Compound, Space group, Theory, Calculated minimum direct band gap [eV]
Ba2B2O5, "P2_1/c, no. 14", hybrid DFT (HSE06), 5.79